First-principles data

With HSE06 hybrid DFT, we obtain for a substitutional Ti impurity at the Si site neighboring a substitutional O impurity at the C site in 4H-silicon carbide (4H polytype, charge -1, spin 1/2, on the hexagonal site of C and the quasi-cubic site of Si, about Cs symmetry, nucleus: O with 2 Si at 1.68 Å and 1 Ti at 2.04 Å, part of the defect, 2.04 Å from the atom with the most spin) a principal ¹⁷O hyperfine value (smallest in size) of 9.29 MHz, a principal ¹⁷O hyperfine value (middle in size) of 9.76 MHz, a principal ¹⁷O hyperfine value (largest in size) of 11.5 MHz and a core-polarization part of the isotropic ¹⁷O hyperfine coupling of -0.87 MHz.
With r²SCAN+rVV10, we obtain for an unsupported (010) nanosheet comprising 6 cationic layers of antipolar Pbca-Hf₀.₅Zr₀.₅O₂ (indexing cell 10.0 × 5.2 × 5.1 Å, alternate-plane Hf/Zr order, substitution per face: 2 × (2 F for one O) per 51 Å²) (remark: not checked against measurements) a mean bond length of F bound to 2 cations (at the face with the lower vacuum level) of 2.14 Å, a mean Bader charge of F bound to 2 cations (at the face with the lower vacuum level) of -0.74 e, a mean bond length of O bound to 2 cations (at the face with the lower vacuum level) of 1.96 Å, a mean Bader charge of O bound to 2 cations (at the face with the lower vacuum level) of -1.22 e, a mean bond length of O bound to 3 cations (at the face with the lower vacuum level) of 2.11 Å and a mean Bader charge of O bound to 3 cations (at the face with the lower vacuum level) of -1.34 e.
With one-shot HSE06 on r²SCAN+rVV10 orbitals and geometries, we obtain for a slab model of the tetragonal HfO₂ (101) surface (P42/nmc, free-standing, 5 cation layers) (Miller indices referred to a 3.6 × 3.6 × 5.2 Å cell, 5 H₂O adsorbed per 45 Å² surface cell on each side) (remark: this method missed its lab check; it may have no barrier to the lower form; some molecules are loosely bound and turn easily; sensitive to the arrangement of H; only metastable; the k-mesh can miss a band edge) an ionisation energy (from the bulk band edge, mean of both faces) of 6.33 eV.
Calculations on the Mn–O complex, with Mn substituting for Al and O sitting off-center in the Ni vacancy, in cubic nickel monoaluminide [Pm-3m] (CsCl-type structure, 108-site supercell, pair separation 2.11 Å, lattice-site separation 2.48 Å, 3 shared host neighbors, O coordinated by 3 Al and 1 Ni) with r2SCAN meta-GGA yield a shortest O-Al distance of 1.91 Å and a displacement of O off the lattice site of 1.20 Å.
Calculations on a free-standing (100) film of 6 cation layers cut from rutile (P42/mnm) TiO2 (2×2 cell, with 1 × (3 O replaced by 2 N) on each face per 54 Å² cell) with r²SCAN+rVV10 (remark: not checked against measurements) yield a surface energy (mean of both faces, relative to the crystal and free NH3 and H2O at 0 K) of 2.6 J/m2, an energy change from the bare film (per 3 O replaced by 2 N, taking up NH3 and giving off H2O, negative if favorable) of 5.010 eV, a magnitude of the difference between its faces' vacuum levels of 0.05 eV and a change in ionisation energy from the bare film (from the bulk band edge, mean of both faces) of -0.31 eV.
Calculations on substitutional Ta on the Si site at a perfect 60° dislocation in cubic silicon [Fd-3m] (Burgers vector 1/2⟨110⟩, line along ⟨110⟩, glide plane (111), core structure: glide set, with a 5/7 ring and its core atoms paired along the line, one defect per 15.4 Å of line) with r2SCAN meta-GGA yield a distance from Ta to its nearest atom (at the core, charge +1) of 2.49 Å, a Löwdin charge of Ta (at the core, charge +1) of 0.37 e, a distance of its best site from the core's centre (charge +1) of 1.6 Å and an excess Voronoi volume of its best site in the clean core (charge +1) of 2.6 %.
With LAK on r²SCAN geometries, we obtain for an In atom (bonded to 6 O; 3.95 Å from the defect) at an O vacancy (charge +2; the missing O was bonded to 3 Ga; nearest metals Ga at 1.6 Å, Ga at 2.0 Å, Ga at 2.1 Å, In at 2.9 Å and Ga at 3.6 Å) in amorphous InGaO_x (In/Ga = 1/5) (remark: such values missed their lab check, which had only other elements; a learned potential made the glass) a quadrupole coupling C_Q of ¹¹⁵In of 206 MHz.
With ωB97M-V/SMD//B3LYP-D4, we obtain for the aqueous reaction Si(NH₂)₃-N(SiH₃)₂ + HF + H₃PO₄ (Si–N cleavage, silicon nitride cluster model) (1 M pre-complexed etchant, +3 explicit H2O, associative route) (remark: this method missed its lab check; no saddle was found, so a constrained structure stands in for it) a Gibbs energy of the fifth transition state relative to the separated reactants (Si-O forms, 25 °C) of -35.5 kJ/mol.
Calculations on the reaction O-H* + Si(NMe2)4 → O-Si(NMe2)3* + HNMe2 (first ligand exchange) on α-cristobalite SiO₂(101) slab with 4.9 single Si–OH groups per square nanometer of surface (periodic cell with a 1.63 nm² cross section) with RPBE//r²SCAN+rVV10 (remark: not checked against measurements) yield an adsorption energy before reaction (negative if bound) of 0.37 eV, a reaction energy (from the separated reactants to the separated products) of -0.54 eV, a reaction energy (from the separated reactants to the separated products, at the best site found) of -0.38 eV, a reaction energy (from the separated reactants to the adsorbed products, before desorption) of -0.39 eV and a desorption energy of the gaseous product of -0.14 eV.
With HSE06 hybrid DFT, we obtain for Si-on-Al substitutional defect near the amorphous Al₂O₃/amorphous SiO₂ heterointerface (distance to interface 2 = 4.9 Å, in a-Al₂O₃, O coordination number 5) (remark: one site in one model; the glass itself may hold the carrier; includes a wider rearrangement of the stack; not converged with the cell's size; this method missed its lab check) a transition level above valence band of amorphous Al2O3 (+1/-1) of 4.78 eV, a transition level below conduction band of amorphous Al2O3 (+1/-1) of 0.66 eV, a transition level above valence band of amorphous SiO2 (+1/-1) of 5.27 eV and a transition level below conduction band of amorphous SiO2 (+1/-1) of 2.20 eV.
With r²SCAN+rVV10, we obtain for an N atom (bonded to 2 H and C, and to Ir of the surface; donating 2 H bonds to O) of intact adsorbed tBuNH2 on O-covered Ir(111) (0.25 ML, fcc sites, 2×2) (surface coverage 0.98 nm⁻²) a bond length N-H of 1.02 Å, a bond length N-C of 1.51 Å, a bond length N-Ir (to the surface) of 2.18 Å, a shortest hydrogen-bond length from H to its acceptor (donated to O) of 2.22 Å and a height above the adsorbate-free surface's top heavy atom of 1.0 Å.
With PBEsol ΔSCF on r²SCAN+rVV10 geometries, we obtain for a C atom (in C8H25N4Zr; bonded to 3 H and N; one of 8 alike) of reacted Zr(NMe2)4 (turned into C8H25N4Zr (with H from the slab, on O)) on β-Si₃N₄(0001) surface with 6.0 OH and 6.0 NH groups per nm² (surface coverage 0.67 nm⁻²) (remark: not checked against measurements; the surface is metastable, as it has a lower form; other products may be lower) a core-level C 1s binding-energy shift (relative to C bonded to 3 H and N in gaseous Zr(NMe2)4, a mean over 8 such atoms) of 0.11 eV.
With ωB97X-D3(BJ), we obtain for the gas-phase TS for protolytic formation of Ti(CH₃O)₂I₂ from Ti(CH₃O)I₃ and CH₃OH with release of HI (on the singlet potential energy surface) a Ti-I distance (breaking bond) of 3.62 Å, a Ti-I Mayer bond order (breaking bond) of 0.20, a H-O distance (breaking bond) of 1.19 Å, a H-O Mayer bond order (breaking bond) of 0.42, a Ti-O distance (forming bond) of 1.89 Å and a Ti-O Mayer bond order (forming bond) of 0.69.
Calculations on Re on Ga's site in zinc-blende GaAs [F-43m] (in its lowest form at each charge) with DD-r²SCAN yield a transition level above valence band (+1/0) of 0.30 eV, a pressure coefficient of the transition level's height above the valence band (+1/0) of -15 meV/GPa and a pressure coefficient of the transition level's depth below the conduction band (+1/0) of 129 meV/GPa.
Calculations on the gas-phase dissociative electron attachment e⁻ + TeH(hmds) → Te(hmds) + H⁻ (hmds: bis(trimethylsilyl)amido) with r²SCAN-D4//ωB97X-D3(BJ) (remark: not checked against measurements) yield a thermochemical threshold energy at 0 K of 1.80 eV.
Calculations on Ti on Al's site next to interstitial H in wurtzite AlN [P63mc] (net spin 1 μB at charge +1 and 0 μB at charge 0, in a metastable form at charge +1) with DD-r²SCAN (remark: one charge is never the lowest (negative U); such values missed their lab check) yield a relaxation energy (charge +1, from the geometry of charge 0) of 1.03 eV, a Huang Rhys factor (charge +1, from the geometry of charge 0) of 15, an effective phonon energy (charge +1, along the +1/0 configuration coordinate) of 65 meV, a relaxation energy (charge 0, from the geometry of charge +1) of 1.35 eV, a Huang Rhys factor (charge 0, from the geometry of charge +1) of 17 and an effective phonon energy (charge 0, along the +1/0 configuration coordinate) of 77 meV.